{"compound": "RuAl", "space_group": "Pm-3m", "system": "Cd diffusing by the vacancy mechanism, on Al's site, paired with a vacancy of Al, rich limits set by the pure elements or spontaneous vacancies, ignoring other compounds", "method": "PBEsol on r2SCAN geometries", "remark": "the same calculation in r2SCAN missed its lab check; a structure wasn't relaxed in its final electronic state; an upper bound; the vacancy wasn't relaxed in its final electronic state; diffusion in real samples may be far faster", "diffusion activation energy at the equilibrium vacancy concentration under Ru-rich conditions [eV]": 5.58, "diffusion activation energy at the equilibrium vacancy concentration under Al-rich conditions [eV]": 6.84}